Simulation summary

ordered BaSnHf0.5Zr1.5O6 (Cm) by MACE-MPA-0+D3(BJ) (machine-learned potential) → GH 67.50 GPa, Young's modulus (Voigt–Reuss–Hill average) 175.0 GPa, highest Gamma-point phonon wavenumber of the calculated cell 766.8 cm^-1, E_mix (ref. BaSnZr2O6 and BaSnHf2O6, both Pmm2) 0.391 meV/atom, isotropic Poisson ratio (VRH) 0.296, longitudinal wave velocity of the polycrystalline aggregate 6.028 km/s
(10-10)-oriented hexagonal close-packed ruthenium metal surface, 9.3 Å thick by LDA → mean nearest-neighbour (NN) spacing 2.583 Å, distance between the top and bottom atomic planes of the slab 7.495 Å, shortest interatomic distance 2.569 Å
PtNi3Si4 (Pm), neutral antisite platinum on the nickel sublattice (site 3 of 3), supercell of 32 atoms by r2SCAN → DOS near EF (about ±0.4 eV) 0.276 states/eV per atom
rock-salt MnO (Fm-3m), (110) surface, 9.4 Å film by PBE (remark: not the ground state) → work function 3.44 eV